DFT (r2SCAN) predicts that NbW$_{3}$Mo$_{8}$ in Cmmm, orthorhombic has a 450 nm reflectance of 59 %, a 550 nm reflectance of 58 %, a 633 nm reflectance of 60 % and a 650 nm reflectance of 61 %.